According to r2SCAN+rVV10, monoclinic Bi₇RuO₈(NO₃)₈ (P2) has a volume of 12.1 Å³ per atom.
At the DFT-r2SCAN level, triclinic Rb₂GeBr₄ (P1̄) shows a volume of 40.3 Å³ per atom.
At the DFT-r2SCAN level, the (101̄2) surface of hexagonal YGa₂ (P6/mmm) shows a surface energy of 1.39 J/m².
According to DFT-PBEsol, the (10-13) surface of Ni2TaSi (P63/mmc) (no spin) has a surface energy of 2.74 J/m².
According to DFT-HSE06, cubic barium iron tantalate (Fm3̄m) has an energy of formation of -2.80 eV per atom.
According to DFT-HSE06, orthorhombic hafnium dioxide (Pbcn) has an energy of formation of -3.62 eV per atom. When HfO2 (phase not stated) is measured, the formation enthalpy is -271 kcal/mol (298 K).
According to r2SCAN+rVV10, trigonal Bi₂S (P3̄m1) has a bulk modulus of 36 GPa.
According to DFT-r2SCAN, the (111) surface of Zr3Au4Sn4 (P-43m) (remark: may be polar) has a surface energy of 1.32 J/m².
At the DFT-r2SCAN level, CaBeF4 (I41/amd) shows an energy of formation of -3.91 eV per atom.
According to r2SCAN+U, monoclinic Ra₃Mo₂O₉ (Cm) has an electronic permittivity of 4.31, a lowest optical vibration at Γ of 4 cm⁻¹ and a highest vibration at Γ, with the longitudinal shift of 868 cm⁻¹.
According to DFT-r2SCAN, stage-1 LiC₆ has a net moment of 0.00 μB per atom.
According to r2SCAN+rVV10, the (112̄0) surface of hexagonal lanthanum(III) oxide (P6₃mc) has a surface energy of 1.05 J/m².
At the a search for surface states (r2SCAN+rVV10) level, wurtzite beryllium telluride (remark: may differ on a face or cut of like energy) shows a computed part of the gap that surface states fill of 0.20 eV, a computed reach of filled surface states into the gap of 0.00 eV and a computed reach of empty surface states into the gap of 0.20 eV.
According to HSEsol, orthorhombic PtSc₂₄Te₁₂S₂₃ (Pmm2) has a computed band gap with spin-orbit coupling of 1.42 eV, a density of 4.06 g/cm³ and an energy above competing phases of 52 meV/atom.
At the DFT-r2SCAN level, Y2Te2S (R-3m) shows a bulk modulus of 21 GPa.
At the DFT-r2SCAN level, hexagonal Nd₃BeAlS₇ (P6₃mc) (remark: 4f levels left out) shows a computed band gap of 3.12 eV.
At the DFT-r2SCAN level, cubic Mn₂Pt₆B (Fm3̄m) shows a bulk modulus of 217 GPa.
At the r2SCAN+rVV10 level, monoclinic Sc₅Te₄Se₄ (P2/m) shows a shear modulus of 15 GPa and a Young's modulus of 39 GPa.
According to r2SCAN+rVV10, Ca7AgCu6O12Cl4 (P1) has an elongation of the equilibrium shape of 1.09, a flatness of the equilibrium shape of 3.57, a share of the equilibrium shape on its main form of face of 65 %, a mean surface energy of the equilibrium shape of 0.54 J/m², a formation energy of a 5 nm particle of -1.865 eV per atom and a sphericity of the equilibrium shape of 0.68.
At the r2SCAN+rVV10 level, the (011̄4) surface of trigonal Sr₄Mg₂Sb₂S₃ (P3̄m1) shows a surface energy of 0.64 J/m².
According to r2SCAN+rVV10, orthorhombic Tl₂SrCdF₆ (Pmma) has a net moment of 0.00 μB per atom.
At the DFT-r2SCAN level, tetragonal CsLaIr₄Si₄ (P4/nmm) shows an energy of formation of -0.81 eV per atom.
At the DFT-r2SCAN level, a neutral magnesium vacancy in tetragonal Mg₂Pt₄Si (P4/mmm) shows a change of the net moment by a vacancy of 0.00 μB.
At the DFT-r2SCAN level, trigonal Ti₃H₅O (P3̄m1) shows a bulk modulus of 88 GPa.